DFT results

211 MAX phase Ta₂AlC
functional: DFT (r2SCAN)
formation energy: -0.59 eV/atom

olivine-type dicalcium germanate
functional: r²SCAN0
formation energy: -2.82 eV/atom